With DFT-LDA, we obtain for Ge2BiGa3Se8 (C222, orthorhombic) an E_form of -0.25 eV per atom.
With DFT (PBEsol), we obtain for ordered W0.5Mo0.5N (P63/mmc, hexagonal) (ε_biax = -1.5% in the (0001) plane) a cell volume per atom of 9.7 Å³ per atom.
Calculations on Tl6VNbO8 (Amm2, orthorhombic) with MACE-MPA-0 (machine-learned potential) (remark: doubtful: it relaxed to a cell whose proportions differ from the given one's by over 8%) yield a cell volume per atom of 24.9 Å³ per atom.
With DFT (PBEsol), we obtain for CrMnSeTe (P3m1, trigonal) (constrained to the CrFeSeTe lattice) a magnetic moment per atom of 1.58 Bohr magnetons per atom.
With DFT (PBE), we obtain for ordered Ta0.5Nb0.5P (Imm2, orthorhombic) (+1.6% (001) biaxial strain, out-of-plane dimension fixed) (remark: without LO-TO splitting) a highest-frequency Γ mode without LO–TO splitting of 379 cm⁻¹.
Calculations on Ge2SbScTe5 (P3m1, trigonal) (+2% uniaxial strain parallel to [1-100]) with HSE06 hybrid DFT yield a calculated electronic band gap of 0.60 eV.
Calculations on cupric selenide (P4/nmm, tetragonal) with optB88-vdW yield an average DOS within approximately ±0.2 eV of the Fermi level of 0.686 states/eV per atom and a mean magnitude of the group velocity on the Fermi surface of 4.457 10⁵ m/s.
With DFT (PBEsol), we obtain for lithium alanate (P-43m, cubic) (+1.5% (110) biaxial strain, out-of-plane dimension fixed) a lowest zone-center optical phonon frequency (negative if imaginary) of 235.8 cm⁻¹ and a mean clamped-ion dielectric constant of 3.335.
Calculations on KAgBr2 (P-3m1, trigonal) (ε_biax = +1.5% in the (0001) plane) with DFT (PBEsol) yield a lowest zone-center optical phonon frequency (negative if imaginary) of 59.30 cm⁻¹, a mean clamped-ion dielectric constant of 3.823, a n_∞ (orientational average) of 1.955 and a n_e − n_o of -0.112.
With PET-OMat-S (machine-learned potential), we obtain for ScTaB2 (Pmn21, orthorhombic) (ε_biax = +0.75% in the (010) plane) a cell volume per atom of 12.3 Å³ per atom.
Calculations on gamma′-WCo3 with SevenNet-0 (machine-learned potential) yield a lowest zone-center optical phonon frequency (negative if imaginary) of 131.7 cm⁻¹.
Calculations on monoclinic aluminum orthoniobate (-1.2% uniaxial strain parallel to [100]) with revPBE yield an E_strained − E_unstrained of 1.087 meV atom⁻¹ and a σ_uniaxial (tensile > 0) of -2.418 GPa.
With r²SCAN+D3(BJ), we obtain for zirconium chloride (P2/c, monoclinic) (at a pressure of 2 GPa) (remark: doubtful) a harmonic mean of the directional hole effective masses of 1.422 m_0.
With r2SCAN meta-GGA, we obtain for WMo (Ama2) a cell volume per atom of 16.1 Å³ per atom.
Calculations on VFeC (P3m1, trigonal) (at a pressure of 2 GPa) with DFT (PBEsol) yield an a of 2.853 Å, a unit cell dimension c of 4.137 Å, a ρ_calc of 6.762 g/cm^3, a mean distance to the closest neighbouring atom of 1.924 Å, a shortest center-to-vertex distance in the V coordination polyhedron of 1.994 Å and a maximum first-shell bond length around vanadium of 1.994 Å.
With DFT (PBEsol), we obtain for B2 MgLa (Pm-3m, cubic) an a of 3.908 Å, a ρ_calc of 4.540 g/cm^3 and a mean distance to the closest neighbouring atom of 3.385 Å. When it is measured, a = 3.963 Å (CsCl type).